DFT results

freestanding (1̄11)-oriented monoclinic HfO₂ (P21/c) thin film with a thickness of 5 cation layers, with 2 × (O replaced by 2 F) on each face per 44 Å² cell
functional: r²SCAN+rVV10
remark: not checked against measurements
interlayer relaxation between cation layers 1 and 2 relative to the bulk (numbered from the surface, averaged over both faces): 0.2 %
interlayer relaxation between cation layers 2 and 3 relative to the bulk (numbered from the surface, averaged over both faces): 0.1 %

a free-standing (-101) film of 8 cation layers cut from monoclinic (P21/c) Hf0.5Zr0.5O2, Hf and Zr in alternate planes, at -1.5% biaxial strain, bare
functional: r²SCAN+rVV10
remark: this method missed its lab check
interlayer relaxation between cation layers 1 and 2 relative to the bulk (numbered from the surface, averaged over both faces): -5.9 %
interlayer relaxation between cation layers 2 and 3 relative to the bulk (numbered from the surface, averaged over both faces): 1.3 %
interlayer relaxation between cation layers 3 and 4 relative to the bulk (numbered from the surface, averaged over both faces): 1.4 %
interlayer relaxation between cation layers 4 and 5 relative to the bulk (numbered from the surface, averaged over both faces): -0.4 %

a free-standing (10-10) film of 4 cation layers cut from wurtzite (P63mc) AlN, bare
functional: r²SCAN+rVV10
remark: this method missed its lab check
interlayer relaxation between cation layers 1 and 2 relative to the bulk (numbered from the surface, averaged over both faces): -2.8 %
interlayer relaxation between cation layers 2 and 3 relative to the bulk (numbered from the surface, averaged over both faces): -0.8 %

c-ZrO₂ (100) slab in vacuum (Fm-3m, 8 cation layers), bare, held to its symmetry
functional: r²SCAN+rVV10
remark: this method missed its lab check; keeps its phase only while its symmetry is held
interlayer relaxation between cation layers 1 and 2 relative to the bulk (numbered from the surface, averaged over both faces): -2.7 %
interlayer relaxation between cation layers 2 and 3 relative to the bulk (numbered from the surface, averaged over both faces): 0.8 %
interlayer relaxation between cation layers 3 and 4 relative to the bulk (numbered from the surface, averaged over both faces): -0.1 %
interlayer relaxation between cation layers 4 and 5 relative to the bulk (numbered from the surface, averaged over both faces): 0.1 %

free-standing α-Al₂O₃(101̄0) thin film (corundum, R3̄c, 12 cation layers), indexed on a 4.8 × 4.8 × 13.0 Å cell, in-plane lattice relaxed, with areas as cut, bare
functional: r²SCAN+rVV10
remark: this method missed its lab check
interlayer relaxation between cation layers 1 and 2 relative to the bulk (numbered from the surface, averaged over both faces): 1.1 %
interlayer relaxation between cation layers 2 and 3 relative to the bulk (numbered from the surface, averaged over both faces): 7.5 %
interlayer relaxation between cation layers 3 and 4 relative to the bulk (numbered from the surface, averaged over both faces): -2.5 %
interlayer relaxation between cation layers 4 and 5 relative to the bulk (numbered from the surface, averaged over both faces): 2.8 %
interlayer relaxation between cation layers 5 and 6 relative to the bulk (numbered from the surface, averaged over both faces): -0.5 %
interlayer relaxation between cation layers 6 and 7 relative to the bulk (numbered from the surface, averaged over both faces): 1.4 %

free-standing (001)-cut membrane of rutile-structured GeO₂ (P42/mnm) comprising 13 cationic layers, bare
functional: r²SCAN+rVV10
remark: this method missed its lab check
interlayer relaxation between cation layers 1 and 2 relative to the bulk (numbered from the surface, averaged over both faces): -26.3 %
interlayer relaxation between cation layers 2 and 3 relative to the bulk (numbered from the surface, averaged over both faces): 17.1 %
interlayer relaxation between cation layers 3 and 4 relative to the bulk (numbered from the surface, averaged over both faces): -8.0 %
interlayer relaxation between cation layers 4 and 5 relative to the bulk (numbered from the surface, averaged over both faces): 4.7 %
interlayer relaxation between cation layers 5 and 6 relative to the bulk (numbered from the surface, averaged over both faces): -2.0 %
interlayer relaxation between cation layers 6 and 7 relative to the bulk (numbered from the surface, averaged over both faces): 0.8 %

freestanding 6-cation-layer (001) slab cleaved from bulk C2/m β-Ga₂O₃, indexed on a 12.2 × 3.0 × 5.8 Å cell, 2×1 cell, with 5 H2O taken up on each face per 37 Å² cell
functional: r²SCAN+rVV10
remark: not checked against measurements
interlayer relaxation between cation layers 1 and 2 relative to the bulk (numbered from the surface, averaged over both faces): 0.2 %
interlayer relaxation between cation layers 2 and 3 relative to the bulk (numbered from the surface, averaged over both faces): 0.0 %
interlayer relaxation between cation layers 3 and 4 relative to the bulk (numbered from the surface, averaged over both faces): -0.2 %

free-standing (100)-cut membrane of rutile-structured TiO₂ (P42/mnm) comprising 6 cationic layers, 2×2 cell, with 3 NH3 taken up on each face per 54 Å² cell
functional: r²SCAN+rVV10
remark: not checked against measurements
interlayer relaxation between cation layers 1 and 2 relative to the bulk (numbered from the surface, averaged over both faces): -1.4 %
interlayer relaxation between cation layers 2 and 3 relative to the bulk (numbered from the surface, averaged over both faces): 1.6 %
interlayer relaxation between cation layers 3 and 4 relative to the bulk (numbered from the surface, averaged over both faces): -0.8 %

free-standing (0001) film of 4 cation layers cut from hexagonal (P-3m1) La2O3, indexed on a 3.9 × 3.9 × 6.1 Å cell, 2×2 cell, with 7 H2O taken up on each face per 53 Å² cell
functional: r²SCAN+rVV10
remark: not checked against measurements; the film left that phase as it relaxed, and what it became depends on the search; the phase may yet survive in DFT
interlayer relaxation between cation layers 1 and 2 relative to the bulk (numbered from the surface, averaged over both faces): 14.3 %
interlayer relaxation between cation layers 2 and 3 relative to the bulk (numbered from the surface, averaged over both faces): 1.1 %